formula	space group	system	theory	remark	specific surface energy [J/m2]
(010)-oriented TiMo$_{2}$ surface	P2$_{1}$/m, #11	11.0 Å slab	LDA	doubtful: it includes the strain energy of another functional's geometry	2.8
(110)-oriented Ni$_{3}$Al$_{4}$ surface	C2/m, #12	3.6 Å slab	GGA-PBE	doubtful: it includes the strain energy of another functional's geometry	1.6